First-principles data

Ga substituting for B (site 2 of 2) in LiZnBO3 (P-1) (1 in 8) was studied in PBE0, where its calculated largest gap near E$_F$ equals 5.809 eV and its calculated ε(lowest unoccupied) − ε(highest occupied) equals 5.809 eV. Within HSE06, CrF$_6$Hg (R-3, #148) (remark: doubtful) is found to have a calculated largest gap near E$_F$ of 2.888 eV. Within HSE06, a neutral H interstitial defect (H$_\text{i}$) in GeMg$_3$P$_4$Rb$_2$ (C222, #21) (cell size N$_{atoms}$ = 30) is found to have a calculated largest gap near E$_F$ of 1.486 eV and a calculated ε(lowest unoccupied) − ε(highest occupied) of 0.000 eV. A Ru dopant on an In site (RuIn) in indium pyrosilicate (C2/m, #12) (1 out of 6) was studied in HSE06, where its calculated largest gap near E$_F$ equals 2.462 eV, its calculated ε(lowest unoccupied) − ε(highest occupied) equals 2.462 eV, its cell spin magnetic moment equals 1 Bohr magnetons and its largest local magnetic moment (spin contribution) equals 0.734 Bohr magnetons. Within PBEsol, a neutral In vacancy defect (VIn) in Al$_3$GaIn$_2$Sb$_6$ (P1, #1) (cell size N$_{atoms}$ = 36) is found to have a calculated largest gap near E$_F$ of 0.440 eV and a calculated ε(lowest unoccupied) − ε(highest occupied) of 0.000 eV. Ca3NbN3 (Cmcm) was studied in HSE06, where its calculated largest gap near E$_F$ equals 1.224 eV and its calculated ε(lowest unoccupied) − ε(highest occupied) equals 1.224 eV. As measured, Cu2ZnSiS4 (Pmn21) has a band gap of 2.97 eV (wurtz-stannite, 300 K, indirect). Within M06, CZSiS (Pmn2$_1$, #31) is found to have a calculated largest gap near E$_F$ of 3.347 eV and a calculated ε(lowest unoccupied) − ε(highest occupied) of 3.347 eV. Within PBEsol, a neutral Zn vacancy defect (VZn) (site 5 of 5) in Cd$_2$Te$_7$Zn$_5$ (R3m, #160) (cell size N$_{atoms}$ = 42) is found to have a calculated largest gap near E$_F$ of 0.656 eV and a calculated ε(lowest unoccupied) − ε(highest occupied) of 0.000 eV. Within DD-RSH-CAM, an Al dopant on a Zn site (AlZn) (site 1 of 2) in BeMgTe$_4$Zn$_2$ (P3m1, #156) (1 out of 8) is found to have a calculated largest gap near E$_F$ of 2.104 eV and a calculated ε(lowest unoccupied) − ε(highest occupied) of 0.000 eV. A neutral O interstitial defect (O$_\text{i}$) in Cs$_2$H$_4$Mg (I4/mmm, #139) (cell size N$_{atoms}$ = 63) was studied in r²SCAN, where its calculated largest gap near E$_F$ equals 3.555 eV and its calculated ε(lowest unoccupied) − ε(highest occupied) equals 3.555 eV. Within r2SCAN+rVV10, a neutral H interstitial defect (H$_\text{i}$) in Bi$_2$CaO$_6$ (P4$_2$/mnm, #136) (cell size N$_{atoms}$ = 36) is found to have a calculated largest gap near E$_F$ of 0.299 eV and a calculated ε(lowest unoccupied) − ε(highest occupied) of 0.000 eV. Within GW (G0W0 from r2SCAN), Ag2ZnCl4 (I-4) is found to have a calculated largest gap near E$_F$ of 4.204 eV and a calculated ε(lowest unoccupied) − ε(highest occupied) of 4.204 eV.